We ran r2SCAN meta-GGA on a Si dangling bond back-bonded to three O atoms near the interface of SiO₂ on the polar (0001) and (000-1) faces of 4H-SiC (4.6 Å into the amorphous SiO₂ from interface 1, the Si face (0001) of 4H-SiC against SiO₂) (remark: one site in one model; shallow levels aren't counted) and found that its trap charge state in equilibrium with EF at Ev of 4H-SiC is 1 e and its lowest-formation-energy charge state at the 4H-SiC conduction band minimum is 0.00 e.